DFT results

| crystal | symmetry | method | V/N [Å^3/atom] |
|---|---|---|---|
| cubic Ni3Cu | Pm-3m | r2SCAN | 10.7 |